{"formula": "TiCo6Si3Ge3", "sg": "P3m1", "xc": "LDA", "remark": "doubtful: it includes the strain energy of another functional's geometry", "alloy formation enthalpy from the P6/mmm parent compounds TiCo6Ge6 and TiCo6Si6 [meV atom⁻¹]": 14.07}